Within r²SCAN+U+rVV10, NaAgVBr6 (C2) is found to have an electron effective mass of 2.20 mₑ.
Within r2SCAN meta-GGA, Sr2MgIrGa2 (Ibam) is found to have a L* value of 77, an a* value of -2, a b* coordinate in CIELAB colour space of 4 and a C* of 5.